Computed values

[r²SCAN+rVV10] TiO2 in the rutile structure with Y on 2 of the Ti sites and 1 O site left vacant in 8 formula units, (110) film commensurately strained to a RuO2 substrate, minimum-energy configuration among those examined, Cm symmetry, ideal rutile axes ordered a ≤ b (remark: not checked against measurements; the rutile cell may be better seen as another phase, as it has trigonal-prismatic sites; the rutile cell is partly reconstructed; for one orientation of the dopants): cell volume per formula unit = 34.21 Å3, largest absolute difference between a cell angle and 90° = 11.9 degrees